crystal & case & method & remark & result \\
\hline
(010)-oriented β-Ga$_2$O$_3$ with a hydroxylated surface (terminal OH: 5.8 × 10¹⁴ cm⁻², bridging OH: 5.8 × 10¹⁴ cm⁻²) & surface Ga atom (bonded to 4 O, and to 2 O of the adsorbate; 1.9 Å below the adsorbate-free surface's top heavy atom) beside the adsorbed product of the step OH* + AcOH → OAc* + H2O, at a coverage of 0.73/nm² & r²SCAN ΔSCF on r²SCAN+rVV10 geometries & its lab check passed, but had no case like this; the product may have lower forms & Ga 2p3/2 relative binding energy (substrate line set to zero) 0.06 eV; initial-state contribution to the Ga 2p3/2 core-level shift relative to the substrate peak -0.13 eV; final-state (screening) contribution to the Ga 2p3/2 binding energy shift from the substrate line 0.19 eV \\
clean GaAs(110) & Ga atom (in C4H10Ga; bonded to 2 C, and to 2 As of the surface) of reacted GaEt3 (split into C4H10Ga (on As) and C2H5 (on Ga)), at a coverage of 0.74/nm² & PBEsol ΔSCF on r²SCAN+rVV10 geometries & not checked against measurements; other products may be lower & Ga 2p3/2 core-level binding-energy shift relative to Ga bonded to 3 C in gaseous GaEt3 -1.03 eV \\